Simulation summary

Crystal & Space group & Case & Theory & Remark & Result \\
\hline
Ti(CH2) adsorbed on Si-terminated TiSi(210) (axes b < c < a) & - & - & rev-vdW-DF2 & - & longest C-H bond length within the adsorbate 1.14 Å \\
a-SiO$_2$ with 4.1 surface OH sites per nm² & - & band of the skeletal bend at Si bonded to C and three O (the lower in wavenumber of 2 such; 2 modes per cell) at the reacting site after the step O-H* + SiPh(OMe)3 → O-SiPh(OMe)2* + MeOH, 1.5 nm² cell & r2SCAN+rVV10 & not checked against measurements; one small patch, and a learned potential made the glass; the product may have lower forms; less sure, as it couples to atoms that were held & infrared intensity (per cell, field normal to the surface) 24 km/mol \\
the gas-phase dissociative ionization e⁻ + Cu(OAc) → Cu⁺ + OAc + 2 e⁻ & - & - & CCSD(T)//ωB97X-D3(BJ) & not checked against measurements & thermochemical threshold energy at 0 K 11.43 eV \\
gas-phase reaction Zr(NMe2)3(dmae) → Zr(NMe2)3 + dmae & - & dmae: 2-dimethylaminoethoxo & ωB97M(2)//PBE0-D3(BJ) & not checked against measurements & bond dissociation enthalpy at 298 K 522.3 kJ/mol \\
Al-substituted rutile TiO$_2$ with interstitial hydrogen (8-f.u. supercell, 1 Al_Ti, 1 H_i) & - & lowest arrangement found, (101) film clamped to the lattice of IrO2, space group P1 & PBEsol & not checked against measurements; for one orientation of the dopants & strain energy relative to the stress-free cell 8.9 meV per formula unit; mean in-plane stress (positive if tensile) -2.7 GPa; strain imposed on the film's plane through the basal lattice constant (positive if tensile) -2.49 %; strain imposed on the film's plane through lattice constant c (positive if tensile) 7.48 % \\
clean Si(111)-2×2 with adatoms & - & band of the Si-Si stretch of SiH3 bonded to Si (mixed with the motion of the slab's own bonds; 2 modes per cell) at the reacting site after the step Si2H6(g) → SiH3* + SiH3* (at an adatom and the nearest rest atom (bare Si and bare Si)), 1.5 nm² cell & rev-vdW-DF2 & the product may have lower forms; less sure, as it couples to atoms that were held & harmonic wavenumber (intensity-weighted mean) 462 cm-1 \\
gas-phase reaction Ru(C2H5)Cp(CO)2 + cyclo[CH2SiH2CH2SiH2] → Ru(CH2SiH2CH2SiH2CH2CH3)Cp(CO)2 & - & second reactant: a molecular model of a carbosilane ring of two Si; surface modeled: a low-k organosilicate & r2SCAN-D4//ωB97X-D3(BJ) & not checked against measurements & reaction enthalpy at 298 K -83.6 kJ/mol \\
Al-doped, O-deficient tetragonal HfO$_2$ (P42/nmc) with Al on 6.25% of cation sites and compensating vacancies on 1.56% of O sites & - & clamped to the polar phase's (001) plane at +2% biaxial strain, in its own lowest orientation, one quasi-random Hf30Al2O63 cell & PBEsol & not checked against measurements; the tetragonal cell is distorted, and is tetragonal only on average & mean optical permittivity 4.96 \\
free-standing (101) slab of polar orthorhombic (Pca21) Hf$_{0.5}$Zr$_{0.5}$O$_2$ with 16 cation layers & - & polar axis c, Hf and Zr in alternate planes, bare & one-shot HSE06 on r2SCAN+rVV10 orbitals and geometries & not checked against measurements; unsure, as the film's gap is nearly or fully closed in r2SCAN+rVV10; includes the effect of the field from its faces' net charge; it may have no barrier to the lower form; only metastable & excess energy per surface area (mean of both faces, relative to the crystal) 2.001 J/m²; energy relative to the bulk monoclinic (P21/c) phase 353.4 meV per cation \\
otherwise H-covered Si(001)-2×1 & - & reaction Si2H6(g) → SiH3* + SiH3* (dissociative adsorption; SiH3 goes to the Si atom and SiH3 to the Sn atom) at the two atoms of one dimer (bare Si and bare Sn), 2.36 nm² cell & HSE06-D3(BJ)//r2SCAN+rVV10 with a CCSD(T) cluster correction & r2SCAN+rVV10 missed its lab check on barriers; one fragment hasn't reached its own site & activation barrier (from the adsorbed state) 0.48 eV; transition-state energy (relative to the separated reactants) -0.08 eV; overall barrier (largest rise from any state to a later one) 0.48 eV \\
Al$_2$O$_3$-covered, cation-terminated In$_{0.5}$Ga$_{0.5}$As(001) & - & O atom (bonded to 1 Al at 1.78 Å, 1 Ga at 1.86 Å and 1 In at 2.14 Å; 0.3 Å into the In0.5Ga0.5As from the interface) in a stack & HSE06 & one small model of the interface; the alloy is an ordered stand-in & intrinsic-atomic-orbital (IAO) charge of O (ground state) -0.86 e \\
Hf$_{0.5}$Zr$_{0.5}$O$_2$ in the tetragonal P42/nmc phase with 9.38% titanium substitution on the cation sublattice & - & stress-free, one quasi-random Zr15Hf14Ti3O64 cell & r2SCAN+rVV10 & this method missed its lab check; the tetragonal cell is distorted, and is tetragonal only on average & mean static permittivity (at fixed strain) 44.8; lowest principal static permittivity (at fixed strain) 18.2; middle principal static permittivity (at fixed strain) 50.8; highest principal static permittivity (at fixed strain) 65.6 \\
cubic BAs & F-43m & substitutional phosphorus on the boron site & DD-RSH-CAM & - & distance from the P atom to its nearest neighbour, As (charge +2) 2.28 Å; displacement of the P atom from the lattice site (charge +2) 0.04 Å; distance from the P atom to its nearest neighbour, As (charge +1) 2.29 Å; displacement of the P atom from the lattice site (charge +1) 0.06 Å; distance from the P atom to its nearest neighbour, As (charge 0) 2.29 Å; displacement of the P atom from the lattice site (charge 0) 0.14 Å \\
interstitial Ru in a-SiCN:H with 21 at.% H & - & charge -1, mean over cells' lowest sites & r2SCAN & the glass is a bond-switching model; the guest binds to a flaw of the glass in some cells & Bader charge of Ru -0.40 e; net spin moment 1 μB \\
aqueous conversion of [Y(C2O4)(H2O)7]⁺ (tricapped trigonal prismatic, singlet, ligand bound by 2 carboxyl O) to [Y(C2O4)(H2O)6]⁺ (square antiprismatic, singlet, ligand bound by 2 carboxyl O) & - & balanced by liquid water; ligand, in any protonation state: oxalate & ωB97M-V/SMD//B3LYP-D4 with no outer waters & not checked against measurements & standard Gibbs energy change at 25 °C -16.1 kJ/mol \\
fluorinated monoclinic HfO2(001), with 7.6 bridging F per nm² & - & surface Hf atom (bonded to 4 O and 2 F; 1.1 Å below the surface's top heavy atom; one of 4 alike) & r2SCAN on r2SCAN+rVV10 geometries & one of several forms of this termination; the surface is metastable, as it has a lower form & Bader charge of Hf (ground state) 2.64 e; Bader charge of Hf (with the core hole, counting its charge) 2.81 e \\